When hexagonal FeSi (P6/mmm) is calculated with DFT (r2SCAN), the density of states within about 0.2 eV of the Fermi level is 0.576 states/eV per atom, the spin polarisation near the Fermi level is -24.77 % and the largest spin moment on one atom is 1.631 μB.
We ran DFT (r2SCAN) on cubic InGa (Pm3̄m) and found that its density of states within about 0.2 eV of the Fermi level is 0.398 states/eV per atom.
When monoclinic MoSnS₃Se (Pm) is calculated with DFT (r2SCAN), the density of states within about 0.2 eV of the Fermi level is 0.311 states/eV per atom.
We ran AM05 on rhombohedral PtCuOSe (R3m) and found that its density of states within about 0.2 eV of the Fermi level is 0.620 states/eV per atom.
When Ti5C2N3 (I4/mmm) (-0.5% biaxial strain in the (110) plane) is calculated with revTPSS, the density of states within about 0.2 eV of the Fermi level is 0.323 states/eV per atom.
We ran DFT (LDA) on ScNbPS2 (R3m) and found that its density of states within about 0.2 eV of the Fermi level is 0.455 states/eV per atom.
We ran r²SCAN+D3(BJ) on beta-Sn (I41/amd) and found that its density of states within about 0.2 eV of the Fermi level is 0.433 states/eV per atom and its mean Fermi velocity is 13.54 10⁵ m/s.
When rhombohedral TiTaCSi (R3m) is calculated with DFT (PBE), the density of states within about 0.2 eV of the Fermi level is 0.602 states/eV per atom and the mean Fermi velocity is 4.292 10⁵ m/s.
When hexagonal SnSTe (P6̄m2) is calculated with r²SCAN+rVV10, the density of states within about 0.2 eV of the Fermi level is 0.388 states/eV per atom.
We ran DFT (PBE) on ZrW2N3 (I4/mmm) (on the lattice of ZrV2N3) and found that its density of states within about 0.2 eV of the Fermi level is 0.477 states/eV per atom.
When trigonal Cu₂Al₃ (P3̄m1) (-0.8% (0001) biaxial strain) is calculated with DFT (PBEsol), the density of states within about 0.2 eV of the Fermi level is 0.243 states/eV per atom, the energy relative to the unstrained cell is 1.600 meV/atom and the mean in-plane stress, positive in tension is -2.217 GPa.
When cubic Nb₄CN₃ (Pm3̄m) is calculated with DFT (PBEsol), the density of states within about 0.2 eV of the Fermi level is 0.466 states/eV per atom.
We ran DFT (r2SCAN) on Ga2AsBi (P-4m2) (at 2 GPa) and found that its density of states within about 0.2 eV of the Fermi level is 0.366 states/eV per atom and its mean Fermi velocity is 10.66 10⁵ m/s.
When cubic HfTa₃C₄ (Pm3̄m) ((111)-plane biaxial strain: +3%, cell clamped out of plane) is calculated with DFT (PBE), the density of states within about 0.2 eV of the Fermi level is 0.303 states/eV per atom, the energy relative to the unstrained cell is 43.19 meV/atom and the mean in-plane stress, positive in tension is 18.88 GPa.
We ran r²SCAN+D3(BJ) on body-centered cubic Al and found that its density of states within about 0.2 eV of the Fermi level is 0.380 states/eV per atom and its mean Fermi velocity is 16.72 10⁵ m/s.
We ran DFT (PBE) on orthorhombic WMo (Ama2) ((010)-plane biaxial strain: +3.6%, cell clamped out of plane) and found that its density of states within about 0.2 eV of the Fermi level is 0.506 states/eV per atom, its energy relative to the unstrained cell is 75.66 meV/atom and its mean in-plane stress, positive in tension is 19.19 GPa.